First-principles data

| compound | case | theory | remark | Ga 2p core-level shift (CLS) from the mean Ga binding energy in the pristine film [eV] |
|---|---|---|---|---|
| low-density amorphous structure of InGaZnO4 at 4.75 grams per cubic centimetre | Ga atom (neighbours O at 1.84, 1.85, 1.86 and 1.95 Å; nearest metal Ga at 3.20 Å; 1.86 Å from the defect) at an O vacancy (charge +2; the missing O was bonded to 1 In and 2 Ga; nearest metals Ga at 1.9 Å, Ga at 2.0 Å, In at 2.4 Å, Ga at 3.3 Å and Ga at 3.5 Å) | HSE06 ΔSCF on r2SCAN geometries | not checked against measurements; a learned potential made the glass; without the cell's charged background, about 0.2 eV higher per unit of positive charge | 0.54 |